Crystal; Symmetry; Functional; Result
In5GaBi; P4/mmm; DFT-r2SCAN; "ε_2 at 0.5 eV excluding the intraband (Drude) term 156; ε_2 at 0.75 eV excluding the intraband (Drude) term 104; ε_2 at 1 eV excluding the intraband (Drude) term 59; ε_2 at 1.25 eV excluding the intraband (Drude) term 44; ε_2 at 1.5 eV excluding the intraband (Drude) term 35; ε_2 at 2 eV excluding the intraband (Drude) term 19"
Y3GeTe2; C2/m; r2SCAN+rVV10; "ε_2 at 3 eV excluding the intraband (Drude) term 6.9; ε_2 at 5 eV excluding the intraband (Drude) term 9.9"
LaMg11Pt; C2/m; DFT-r2SCAN; "ε_2 at 0.5 eV excluding the intraband (Drude) term 115; ε_2 at 0.75 eV excluding the intraband (Drude) term 69; ε_2 at 1 eV excluding the intraband (Drude) term 45; ε_2 at 1.25 eV excluding the intraband (Drude) term 35; ε_2 at 1.5 eV excluding the intraband (Drude) term 30; ε_2 at 2 eV excluding the intraband (Drude) term 17"
YRuGa; Pnma; DFT-r2SCAN; "ε_2 at 0.5 eV excluding the intraband (Drude) term 65; ε_2 at 0.75 eV excluding the intraband (Drude) term 38; ε_2 at 1 eV excluding the intraband (Drude) term 29; ε_2 at 1.25 eV excluding the intraband (Drude) term 28; ε_2 at 1.5 eV excluding the intraband (Drude) term 28; ε_2 at 2 eV excluding the intraband (Drude) term 20"
SrPt3In2; P6/mmm; DFT-r2SCAN; "ε_2 at 3 eV excluding the intraband (Drude) term 4.8; ε_2 at 5 eV excluding the intraband (Drude) term 5.9"
B2 ErCd; -; DFT-r2SCAN; "ε_2 at 3 eV excluding the intraband (Drude) term 11; ε_2 at 5 eV excluding the intraband (Drude) term 3.9"
Ba2PtInO6; Fm-3m; DFT-r2SCAN; "ε_2 at 3 eV excluding the intraband (Drude) term 2.0; ε_2 at 5 eV excluding the intraband (Drude) term 5.3"
Mg2Ga13; R-3m; DFT-r2SCAN; "ε_2 at 0.5 eV excluding the intraband (Drude) term 120; ε_2 at 0.75 eV excluding the intraband (Drude) term 76; ε_2 at 1 eV excluding the intraband (Drude) term 77; ε_2 at 1.25 eV excluding the intraband (Drude) term 58; ε_2 at 1.5 eV excluding the intraband (Drude) term 48; ε_2 at 2 eV excluding the intraband (Drude) term 44"
YNiZn; Pnma; DFT-r2SCAN; "ε_2 at 3 eV excluding the intraband (Drude) term 11; ε_2 at 5 eV excluding the intraband (Drude) term 4.5"
MnPt5Sn; P4/mmm; DFT-r2SCAN; "ε_2 at 3 eV excluding the intraband (Drude) term 15; ε_2 at 5 eV excluding the intraband (Drude) term 6.0"
SrAu2In2; P4/nmm; DFT-r2SCAN; "ε_2 at 3 eV excluding the intraband (Drude) term 4.8; ε_2 at 5 eV excluding the intraband (Drude) term 5.0"
Ni2CuAl; I4/mmm; DFT-r2SCAN; "ε_2 at 3 eV excluding the intraband (Drude) term 9.0; ε_2 at 5 eV excluding the intraband (Drude) term 8.7"
Hf3SiN; Cmcm; DFT-r2SCAN; "ε_2 at 3 eV excluding the intraband (Drude) term 13; ε_2 at 5 eV excluding the intraband (Drude) term 9.0"
Y4Pt2Zn; R-3m; DFT-r2SCAN; "ε_2 at 3 eV excluding the intraband (Drude) term 4.7; ε_2 at 5 eV excluding the intraband (Drude) term 10"
LaYPdCu; F-43m; DFT-r2SCAN; "ε_2 at 3 eV excluding the intraband (Drude) term 13; ε_2 at 5 eV excluding the intraband (Drude) term 8.4"
NpRh3; Pm-3m; DFT-r2SCAN; "ε_2 at 3 eV excluding the intraband (Drude) term 16; ε_2 at 5 eV excluding the intraband (Drude) term 14"
BaHf2CuP4; Cmcm; DFT-r2SCAN; "ε_2 at 3 eV excluding the intraband (Drude) term 11; ε_2 at 5 eV excluding the intraband (Drude) term 9.1"
Zr2Ga2Al; P4/mbm; DFT-r2SCAN; "ε_2 at 0.5 eV excluding the intraband (Drude) term 32; ε_2 at 0.75 eV excluding the intraband (Drude) term 27; ε_2 at 1 eV excluding the intraband (Drude) term 31; ε_2 at 1.25 eV excluding the intraband (Drude) term 27; ε_2 at 1.5 eV excluding the intraband (Drude) term 24; ε_2 at 2 eV excluding the intraband (Drude) term 21"
Sr2FeSnO6; Fm-3m; r2SCAN+U; "ε_2 at 0.5 eV excluding the intraband (Drude) term 26; ε_2 at 0.75 eV excluding the intraband (Drude) term 6.5; ε_2 at 1 eV excluding the intraband (Drude) term 6.4; ε_2 at 1.25 eV excluding the intraband (Drude) term 5.2; ε_2 at 1.5 eV excluding the intraband (Drude) term 3.1; ε_2 at 2 eV excluding the intraband (Drude) term 1.1"
SrCaPt2Zn2; P-3m1; DFT-r2SCAN; "ε_2 at 0.5 eV excluding the intraband (Drude) term 30; ε_2 at 0.75 eV excluding the intraband (Drude) term 34; ε_2 at 1 eV excluding the intraband (Drude) term 15; ε_2 at 1.25 eV excluding the intraband (Drude) term 9.0; ε_2 at 1.5 eV excluding the intraband (Drude) term 12; ε_2 at 2 eV excluding the intraband (Drude) term 16"
YPt2ZnGa2; P-3m1; DFT-r2SCAN; "ε_2 at 0.5 eV excluding the intraband (Drude) term 86; ε_2 at 0.75 eV excluding the intraband (Drude) term 47; ε_2 at 1 eV excluding the intraband (Drude) term 21; ε_2 at 1.25 eV excluding the intraband (Drude) term 13; ε_2 at 1.5 eV excluding the intraband (Drude) term 14; ε_2 at 2 eV excluding the intraband (Drude) term 8.8"
CaNiZn; Imma; DFT-r2SCAN; "ε_2 at 3 eV excluding the intraband (Drude) term 8.7; ε_2 at 5 eV excluding the intraband (Drude) term 2.9"
ErTiGe; P4/nmm; DFT-r2SCAN; "ε_2 at 0.5 eV excluding the intraband (Drude) term 18; ε_2 at 0.75 eV excluding the intraband (Drude) term 17; ε_2 at 1 eV excluding the intraband (Drude) term 18; ε_2 at 1.25 eV excluding the intraband (Drude) term 21; ε_2 at 1.5 eV excluding the intraband (Drude) term 19; ε_2 at 2 eV excluding the intraband (Drude) term 18"
Zr2TaZn; P4/mmm; DFT-r2SCAN; "ε_2 at 0.5 eV excluding the intraband (Drude) term 72; ε_2 at 0.75 eV excluding the intraband (Drude) term 47; ε_2 at 1 eV excluding the intraband (Drude) term 28; ε_2 at 1.25 eV excluding the intraband (Drude) term 20; ε_2 at 1.5 eV excluding the intraband (Drude) term 16; ε_2 at 2 eV excluding the intraband (Drude) term 16"